Calculated properties

## near-interfacial V_O defect containing 2 added H atoms, a-HfO2 on a-InGaZnO4, a-HfO2 side of interface 1, d = 5.7 Å
r2SCAN meta-GGA results
remark: one site in one model; a lower structure may be missing; the passivant doesn't stay bonded at the defect; includes a wider rearrangement of the stack; not checked against measurements
energy required to remove 2 H as free atoms, with EF at the VBM of amorphous InGaZnO4: 9.56 eV
passivation energy gain relative to 2 free H atoms (positive = bound), for a midgap Fermi level in a-InGaZnO4: 8.05 eV
energy released on binding 2 free H atoms, for EF = E_CBM of amorphous InGaZnO4: 6.54 eV

## an O vacancy with added 2 H near the interface of amorphous SiO2 on amorphous InGaZnO4 (model 2), 0.4 Å into the amorphous SiO2 from interface 1
r2SCAN meta-GGA results
remark: one site in one model; includes a wider rearrangement of the stack; not checked against measurements
total detachment energy of 2 H to free atoms at unchanged charge state +2: 7.24 eV
total detachment energy of 2 H to free atoms at unchanged charge state 0: 4.61 eV
passivation energy gain relative to 2 free H atoms (positive = bound), for a midgap Fermi level in a-InGaZnO4: 7.22 eV
energy released on binding 2 free H atoms, for EF = E_CBM of amorphous InGaZnO4: 5.71 eV